First-principles data

r2SCAN+rVV10 gives Ga on Sb's site in stibnite Sb2S3 (Pnma) (on the 4c site with 5 S neighbours at a mean 2.70 Å) a nearest-neighbour Ga–S distance, charge state 0 of 2.26 angstrom, an off-centre displacement of the Ga atom at charge 0 of 0.64 angstrom, a nearest-neighbour Ga–S distance, charge state -2 of 2.68 angstrom and an off-centre displacement of the Ga atom at charge -2 of 0.29 angstrom.